r2SCAN+rVV10 run on GaF3(01-12) surface at its five-coordinated site, ligand transfer F* + SiCl3(CH3) → Cl* + SiFCl2(CH3), which hands Cl to a top Ga atom (originally bonded to 5 F), surface area of 2.01 nm² per cell finished: Bader charge of the reacting Ga atom at the transition state = 2.17 e, Bader charge of the reacting F atom at the transition state = -0.78 e, Bader charge of the reacting Si atom at the transition state = 2.94 e, Bader charge of the reacting Cl atom at the transition state = -0.65 e